When monoclinic C10H14O3S2 (P21) is calculated with r2SCAN+rVV10, the stiffness coefficient c46 is 0.3 GPa.

We ran r2SCAN on rhombohedral KRhF6 (R-3) and found that its stiffness coefficient c11 is 38.3 GPa, its stiffness coefficient c12 is 14.2 GPa, its stiffness coefficient c13 is 9.1 GPa, its stiffness coefficient c33 is 41.6 GPa, its stiffness coefficient c44 is 8.1 GPa and its stiffness coefficient c14 is 1.2 GPa.

We ran r2SCAN on YTa3O9 (P1) and found that its stiffness coefficient c24 is 7.0 GPa, its stiffness coefficient c25 is 4.0 GPa, its stiffness coefficient c26 is 15.5 GPa, its stiffness coefficient c34 is 14.7 GPa, its stiffness coefficient c35 is 9.9 GPa and its stiffness coefficient c36 is -14.1 GPa.

We ran r2SCAN+U on monoclinic Cs2KMn3F12 (C2/c) and found that its stiffness coefficient c46 is 0.6 GPa.

When hexagonal Nb3S4 (P63/m) is calculated with r2SCAN, the stiffness coefficient c11 is 140 GPa, the stiffness coefficient c12 is 47.3 GPa, the stiffness coefficient c13 is 77.0 GPa, the stiffness coefficient c33 is 193 GPa and the stiffness coefficient c44 is 68.7 GPa.

When orthorhombic PdPtB (Pmn21) is calculated with r2SCAN, the stiffness coefficient c44 is 109 GPa, the stiffness coefficient c55 is 46.9 GPa and the stiffness coefficient c66 is 55.8 GPa.

We ran r2SCAN+rVV10 on triclinic C8H32N4O16P4 (P-1) and found that its stiffness coefficient c24 is 0.5 GPa, its stiffness coefficient c25 is -5.4 GPa, its stiffness coefficient c26 is 5.2 GPa, its stiffness coefficient c34 is -1.2 GPa, its stiffness coefficient c35 is -8.5 GPa and its stiffness coefficient c36 is 2.5 GPa.

When Nb4MoMn (P4/mmm) is calculated with r2SCAN, the stiffness coefficient c11 is 360 GPa, the stiffness coefficient c12 is 136 GPa, the stiffness coefficient c13 is 136 GPa, the stiffness coefficient c33 is 314 GPa, the stiffness coefficient c44 is 57.9 GPa and the stiffness coefficient c66 is 58.9 GPa.

We ran r2SCAN on monoclinic Y3Zn2Ge4 (C2/m) and found that its stiffness coefficient c46 is 10.7 GPa.

We ran r2SCAN on monoclinic Fe3Se4 (C2/m) and found that its stiffness coefficient c11 is 24.5 GPa, its stiffness coefficient c12 is 17.7 GPa, its stiffness coefficient c13 is 21.4 GPa, its stiffness coefficient c22 is 104 GPa, its stiffness coefficient c23 is 33.5 GPa and its stiffness coefficient c33 is 64.0 GPa.

When triclinic BiCuO(AsO4) (P-1) is calculated with r2SCAN, the stiffness coefficient c11 is 115 GPa, the stiffness coefficient c12 is 31.5 GPa, the stiffness coefficient c13 is 20.2 GPa, the stiffness coefficient c22 is 118 GPa, the stiffness coefficient c23 is 32.8 GPa and the stiffness coefficient c33 is 76.4 GPa.

When tetragonal CsNaCdS2 (I-4m2) is calculated with r2SCAN+rVV10, the stiffness coefficient c11 is 57.5 GPa, the stiffness coefficient c12 is 15.4 GPa, the stiffness coefficient c13 is 15.3 GPa, the stiffness coefficient c33 is 37.0 GPa, the stiffness coefficient c44 is 11.1 GPa and the stiffness coefficient c66 is 19.9 GPa.

We ran r2SCAN+rVV10 on monoclinic RbCrP2Se3S4 (C2) and found that its stiffness coefficient c11 is 72.0 GPa, its stiffness coefficient c12 is 16.0 GPa, its stiffness coefficient c13 is 11.1 GPa, its stiffness coefficient c22 is 51.7 GPa, its stiffness coefficient c23 is 8.9 GPa and its stiffness coefficient c33 is 28.2 GPa.

When rhombohedral NiGa2O4 (R3m) is calculated with r2SCAN+U, the stiffness coefficient c11 is 339 GPa, the stiffness coefficient c12 is 140 GPa, the stiffness coefficient c13 is 126 GPa, the stiffness coefficient c33 is 344 GPa, the stiffness coefficient c44 is 43.7 GPa and the stiffness coefficient c14 is 18.7 GPa.

We ran r2SCAN on monoclinic Ca2PtGa3 (Cm) and found that its stiffness coefficient c44 is 42.9 GPa, its stiffness coefficient c55 is 36.7 GPa, its stiffness coefficient c66 is 43.1 GPa, its stiffness coefficient c15 is -5.0 GPa, its stiffness coefficient c25 is 15.1 GPa and its stiffness coefficient c35 is -4.1 GPa.

When triclinic C15H16O4S (P-1) is calculated with r2SCAN+rVV10, the stiffness coefficient c44 is 5.0 GPa, the stiffness coefficient c55 is 6.6 GPa, the stiffness coefficient c66 is 5.2 GPa, the stiffness coefficient c14 is 0.2 GPa, the stiffness coefficient c15 is -1.7 GPa and the stiffness coefficient c16 is -2.0 GPa.

We ran r2SCAN on triclinic Au5Si (P1) and found that its stiffness coefficient c45 is 4.3 GPa, its stiffness coefficient c46 is -1.6 GPa and its stiffness coefficient c56 is 2.5 GPa.

When monoclinic Zr2CuSi2 (C2/m) is calculated with r2SCAN, the stiffness coefficient c44 is 123 GPa, the stiffness coefficient c55 is 92.1 GPa, the stiffness coefficient c66 is 112 GPa, the stiffness coefficient c15 is -0.4 GPa, the stiffness coefficient c25 is -0.8 GPa and the stiffness coefficient c35 is 3.6 GPa.

When scheelite LuVO4 is calculated with r2SCAN, the stiffness coefficient c11 is 281 GPa, the stiffness coefficient c12 is 134 GPa, the stiffness coefficient c13 is 108 GPa, the stiffness coefficient c33 is 237 GPa, the stiffness coefficient c44 is 62.1 GPa and the stiffness coefficient c66 is 75.1 GPa.

We ran r2SCAN on orthorhombic MgRhAl4 (Pmma) and found that its stiffness coefficient c44 is 49.2 GPa, its stiffness coefficient c55 is 56.2 GPa and its stiffness coefficient c66 is 68.8 GPa.

When rhombohedral GaZr2(PO4)3 (R-3c) is calculated with r2SCAN, the stiffness coefficient c11 is 185 GPa, the stiffness coefficient c12 is 94.5 GPa, the stiffness coefficient c13 is 92.1 GPa, the stiffness coefficient c33 is 158 GPa, the stiffness coefficient c44 is 62.3 GPa and the stiffness coefficient c14 is -12.5 GPa.

We ran r2SCAN on ZrV6Ga6 (Immm) and found that its stiffness coefficient c44 is 59.7 GPa, its stiffness coefficient c55 is 62.6 GPa and its stiffness coefficient c66 is 52.3 GPa.

When monoclinic NiWO4 (P21/c) is calculated with r2SCAN+U, the stiffness coefficient c44 is 151 GPa, the stiffness coefficient c55 is 96.4 GPa, the stiffness coefficient c66 is 148 GPa, the stiffness coefficient c15 is 19.5 GPa, the stiffness coefficient c25 is -35.9 GPa and the stiffness coefficient c35 is -6.1 GPa.

We ran r2SCAN+U on orthorhombic MnAl2TeO8 (Cmmm) and found that its stiffness coefficient c44 is 157 GPa, its stiffness coefficient c55 is 144 GPa and its stiffness coefficient c66 is 64.6 GPa.

When Ti4IrN2 (Cmcm) is calculated with r2SCAN, the stiffness coefficient c44 is 107 GPa, the stiffness coefficient c55 is 146 GPa and the stiffness coefficient c66 is 160 GPa.

When tetragonal La2GaBi4 (P-4m2) is calculated with r2SCAN+rVV10, the stiffness coefficient c11 is 80.9 GPa, the stiffness coefficient c12 is 62.1 GPa, the stiffness coefficient c13 is 39.5 GPa, the stiffness coefficient c33 is 60.5 GPa, the stiffness coefficient c44 is 33.2 GPa and the stiffness coefficient c66 is 41.9 GPa.

When RhSn4 (I41/acd) is calculated with r2SCAN, the stiffness coefficient c11 is 125 GPa, the stiffness coefficient c12 is 52.8 GPa, the stiffness coefficient c13 is 53.4 GPa, the stiffness coefficient c33 is 101 GPa, the stiffness coefficient c44 is 41.0 GPa and the stiffness coefficient c66 is 36.3 GPa.

When triclinic AgPd(IO3)3 (P-1) is calculated with r2SCAN, the stiffness coefficient c11 is 32.5 GPa, the stiffness coefficient c12 is 21.0 GPa, the stiffness coefficient c13 is 24.6 GPa, the stiffness coefficient c22 is 35.0 GPa, the stiffness coefficient c23 is 22.0 GPa and the stiffness coefficient c33 is 58.7 GPa.

When orthorhombic Ba2LaAlS5 (Cmc21) is calculated with r2SCAN+rVV10, the stiffness coefficient c44 is 18.6 GPa, the stiffness coefficient c55 is 36.3 GPa and the stiffness coefficient c66 is 27.5 GPa.

When monoclinic Y2Ni2In3 (C2/m) is calculated with r2SCAN, the stiffness coefficient c11 is 117 GPa, the stiffness coefficient c12 is 72.7 GPa, the stiffness coefficient c13 is 66.3 GPa, the stiffness coefficient c22 is 122 GPa, the stiffness coefficient c23 is 77.3 GPa and the stiffness coefficient c33 is 128 GPa.

We ran r2SCAN+rVV10 on Cu(NO3)2·6H2O (P-1) and found that its stiffness coefficient c44 is 10.3 GPa, its stiffness coefficient c55 is 5.2 GPa, its stiffness coefficient c66 is 11.9 GPa, its stiffness coefficient c14 is -2.0 GPa, its stiffness coefficient c15 is 0.2 GPa and its stiffness coefficient c16 is 6.7 GPa.

We ran r2SCAN on BaLaMg4Pt2 (Amm2) and found that its stiffness coefficient c44 is 25.8 GPa, its stiffness coefficient c55 is 26.1 GPa and its stiffness coefficient c66 is 42.5 GPa.